compound & symmetry & theory & result \\
\hline
tetragonal barium palladium bismuth arsenide (BaPd$_4$BiAs$_2$) & P4/mmm, #123 & r2SCAN & permittivity at 633 nm (ε1) -9.1; permittivity at 633 nm (ε2) 11 \\
monoclinic calcium tungsten fluoride (CaWF$_5$) & C2/c, #15 & HSE06 & calculated least direct gap 3.31 eV \\
orthorhombic cesium beryllium sulfide (Cs$_2$Be$_3$S$_4$) & Ibam, #72 & r2SCAN & mean Bader charge (Cs) 0.80 e; mean Bader charge (Be) 1.68 e; mean Bader charge (S) -1.66 e \\
monoclinic ZrBr$_2$Cl$_6$ & C2/c, #15 & r²SCAN+rVV10 & mean Bader charge (Zr) 2.42 e; mean Bader charge (Br) 0.19 e; mean Bader charge (Cl) -0.47 e \\
SrAu2Si2 & I4/mmm & r2SCAN & states at the Fermi level 0.30 per eV per atom \\
Mn2Pd8As & P4/mmm & r2SCAN & electrons per atom (filled shells, Mn 3d) 5.4; band centre from the Fermi level (filled shells, Mn 3d) -2.91 eV; electrons per atom (filled shells, Pd 4d) 9.3; band centre from the Fermi level (filled shells, Pd 4d) -2.75 eV; electrons per atom (filled shells, As 4s) 1.6; band centre from the Fermi level (filled shells, As 4s) -12.27 eV \\
triclinic thallium nickel fluoride (TlNiF$_6$) & P$\bar{1}$, #2 & r²SCAN+U & site moments (Ni) 0.94 μB \\
monoclinic strontium lead manganese chloride (SrPb$_2$MnCl$_8$) & P2/m, #10 & r²SCAN+U+rVV10 & net magnetic moment 0.00 μB per atom \\
orthorhombic intermetallic SrNiIn$_2$ & Cmcm, #63 & r2SCAN & width of hyperbolic range 0.00 eV; mean interband ε2 from 800 to 2500 nm 35 \\
monoclinic francium copper fluoride (Fr$_4$Cu$_3$F$_{10}$) & C2/m, #12 & r2SCAN & mean Bader charge (Fr) 0.94 e; mean Bader charge (Cu) 1.37 e; mean Bader charge (F) -0.79 e \\
trigonal yttrium silver nickel fluoride (YAgNiF$_6$) & P$\bar{3}$1c, #163 & r²SCAN+U & energy above hull 120 meV/atom; density 4.58 g/cm³ \\
monoclinic lithium barium neptunium fluoride (Li$_2$BaNpF$_8$) & C2, #5 & r2SCAN & magnetisation 0.21 T \\